First-principles data

crystal  system  theory  remark  Maxwellian EII rate coefficient at kT_e = 2 eV [m³/s]  Maxwellian EII rate coefficient at kT_e = 3 eV [m³/s]  Maxwellian EII rate coefficient at kT_e = 5 eV [m³/s]  Maxwellian EII rate coefficient at kT_e = 10 eV [m³/s]
gaseous P(O)H2  name: dihydridooxophosphorus  binary-encounter-Bethe (BEB) theory on Hartree-Fock orbitals with an ωB97M-V threshold  not checked against measurements  1e-16  8.8e-16  6e-15  3.3e-14
gaseous SbHMe2  name: hydridodimethylantimony  binary-encounter-Bethe (BEB) theory on Hartree-Fock orbitals with an ωB97M-V threshold  not checked against measurements  5.2e-16  3.5e-15  1.9e-14  8.9e-14
gaseous SiClI  name: chloroiodosilylene  binary-encounter-Bethe (BEB) theory on Hartree-Fock orbitals with an ωB97M-V threshold  not checked against measurements  5.3e-16  3.9e-15  2.2e-14  1e-13
gaseous ZrCp(NMe2)2  name: (cyclopentadienyl)bis(dimethylamido)zirconium  binary-encounter-Bethe (BEB) theory on Hartree-Fock orbitals with an ωB97M-V threshold  not checked against measurements; Hartree-Fock's electronic state may differ from DFT's  2.5e-15  1.2e-14  5.4e-14  2.4e-13
gaseous Fe(C2H4)(CO)3  name: tricarbonyl(ethylene)iron  binary-encounter-Bethe (BEB) theory on Hartree-Fock orbitals with an ωB97M-V threshold  not checked against measurements; Hartree-Fock's electronic state may differ from DFT's; a ground state's spin is unsure  6.3e-16  3.4e-15  1.8e-14  9.1e-14
gaseous Cr(CO)6  name: hexacarbonylchromium  binary-encounter-Bethe (BEB) theory on Hartree-Fock orbitals with an ωB97M-V threshold  not checked against measurements; its ionization threshold is unsure; Hartree-Fock's electronic state may differ from DFT's  5.3e-16  3.1e-15  1.8e-14  9.8e-14
gaseous Si(CF3)F  name: fluoro(trifluoromethyl)silicon  binary-encounter-Bethe (BEB) theory on Hartree-Fock orbitals with an ωB97M-V threshold  not checked against measurements  1.1e-16  8.6e-16  6e-15  3.7e-14
gaseous Zn(NMe2)2  name: bis(dimethylamido)zinc  binary-encounter-Bethe (BEB) theory on Hartree-Fock orbitals with an ωB97M-V threshold  not checked against measurements  1e-15  5.7e-15  2.9e-14  1.3e-13
gaseous CHCl3  name: trichloromethane  binary-encounter-Bethe (BEB) theory on Hartree-Fock orbitals with an ωB97M-V threshold  not checked against measurements  1.5e-16  1.6e-15  1.2e-14  7.2e-14
gaseous Y(MeCp)  name: (methylcyclopentadienyl)yttrium  binary-encounter-Bethe (BEB) theory on Hartree-Fock orbitals with an ωB97M-V threshold  not checked against measurements; Hartree-Fock's electronic state may differ from DFT's; a ground state's spin is unsure  5.8e-15  2e-14  6.5e-14  2e-13
gaseous SbClBr  name: bromochloroantimony  binary-encounter-Bethe (BEB) theory on Hartree-Fock orbitals with an ωB97M-V threshold  not checked against measurements  4.8e-16  3.5e-15  2e-14  9.4e-14
gaseous Se(SiH3)Cl  name: chloro(silyl)selenium  binary-encounter-Bethe (BEB) theory on Hartree-Fock orbitals with an ωB97M-V threshold  not checked against measurements  3.9e-16  2.9e-15  1.8e-14  8.9e-14